Computed values

amorphous InGaZnO4 of low density (5.24 g/cm³), Ga atom (bonded to 5 O; to 4 O without the defect; 2.54 Å from the defect) at interstitial H (charge -1; as a hydroxyl; nearest metals Ga at 2.5 Å, In at 2.6 Å, In at 2.9 Å, Ga at 2.9 Å and In at 3.0 Å); r2SCAN (remark: not checked against measurements; a learned potential made the glass; metals trap two of the electrons, and in HSE06 such forms are almost never as stable as charge +1; includes a lasting rearrangement of the glass; without the cell's charged background, about 0.2 eV higher per unit of positive charge; with the core hole its sign may differ); initial-state Ga 1s core-level binding energy shift relative to the Ga average in the defect-free film: 0.15 eV; initial-state Ga 1s core-level shift (CLS) from the same atom's binding energy in the pristine structure: -0.28 eV